formula  symmetry  theory  result
K2MgF4  I4/mmm  HSE  theoretical energy gap 8.95 eV
CuIn5Te8  P-42m  r2SCAN+rVV10  heat of formation -0.40 eV atom⁻¹
NaLi2BN2  I4/mmm  GGA-PBEsol  theoretical direct band gap 2.60 eV
NaBa3S3Br  R3m  vdW-DF-cx  mass density 3.83 g/cm^3; decomposition energy (negative if stable) 76 meV atom⁻¹
V2RuSi  F-43m  r²SCAN  mean absorption cross section per unit volume of a small sphere in water at wavelengths from 700 to 1350 nm 2.7 μm² per μm³; mean absorption cross section per unit volume of a small sphere in water at wavelengths from 400 to 700 nm 5.8 μm² per μm³
Li2Mg2HgCd5  Amm2  r2SCAN, from the optical spectrum  free-carrier plasma energy 6.20 eV
PtAu3Al8  Pm-3m  r²SCAN  photon-energy span of the optically clear window above the lowest-lying plasmon mode 0.00 eV; photon-energy span of the hyperbolic band 0.00 eV; C* value in CIELAB colour space 62; lightness index L* 86; a* (CIE 1976 L*a*b*) 2; b* color value (+ yellow, − blue) 62
Ba5SrC12O12N12  R-3  r2SCAN+rVV10  mass density 3.81 g/cm^3; decomposition energy (negative if stable) -4 meV atom⁻¹; cohesive energy 6.11 eV atom⁻¹
FeTiTe  F-43m  r²SCAN  heat of formation -0.41 eV atom⁻¹
PaN2  Fm-3m  GGA-PBEsol  net spin moment 0.00 Bohr magnetons per atom
Li2SnSiS4  I-42m  r2SCAN+rVV10  largest principal effective mass of holes 0.81 m_0; vertical energy spacing from the valence band edge to the next band below 0.51 eV; minimum energy separation to the next conduction band for states near the CBM 0.47 eV; minimum splitting between the top two valence bands near the VBM 0.21 eV
HfZrCu  Ima2  isotropic Eliashberg theory in PBEsol  superconducting transition temperature from isotropic Eliashberg theory 11.9 K